Calculated properties

SrCaSbI(110) surface [P4/mmm, tetragonal], 9.9 Å film | r2SCAN+D3(BJ) | E_vac − E_VBM 3.66 eV
GeSiP2 [Cm], sheet, 2 layers | PBE+D3(BJ) (remark: doubtful) | electron affinity 4.30 eV
TiNbO4 [I-4m2, tetragonal] | PBE | magnetization M 0.10 μB per atom
SnOS [P213], (001) surface, 5.7 Å film | PBEsol | average nearest-neighbor distance ⟨dNN⟩ 2.166 Å | distance between the top and bottom atomic planes of the slab 4.895 Å | closest atom–atom distance 2.054 Å
Ga2S2Te [I4_1md, tetragonal] | HSE06@PBE | theoretical largest energy gap near the Fermi level 2.845 eV | theoretical energy gap between occupied and unoccupied states 2.845 eV
In2GaAl3P6 [P31m, trigonal] | PET-MAD-S 1.6 (machine-learned potential) | aggregate compressional wave velocity VP 6.048 km/s | aggregate shear-wave velocity VS 3.397 km/s | Debye temperature (elastic) 401.1 K
HfZrTiN3 [P3m1, trigonal], neutral vacant N site (next to 3 Hf and 3 Zr), 24-atom cell, from the pure elements | optB88-vdW (remark: doubtful: it includes the strain energy of another functional's geometry) | energy of formation 3.92 eV
CuPt [P4/mmm], (110) surface, 7.8 Å film | PBEsol (remark: doubtful: it includes the strain energy of another functional's geometry) | surface energy σ 2.09 J m-2
L12 MnNi3 [Pm-3m, cubic] | PBEsol | unit-cell parameter a 3.505 Å; vs experiment: a = 3.58 Å (cP4)
Bi2Sc2S3Te3 [Cm, monoclinic] | optB88-vdW | electron effective mass 0.43 m0
PtCuAl4 [I422] | r2SCAN | density of states N(E) averaged over approximately EF ± 0.4 eV 0.338 states/eV per atom
W2Mo3Si3 [Ibam] | r2SCAN | unit-cell parameter a 9.634 Å | cell parameter along the b axis 9.650 Å | c 4.897 Å